NaSmCoWO₆ (No. 4); r2SCAN+U; cell volume per atom: 11.8 Å^3/atom
Pd2AuHg (Fm-3m); r2SCAN; cell volume per atom: 16.9 Å^3/atom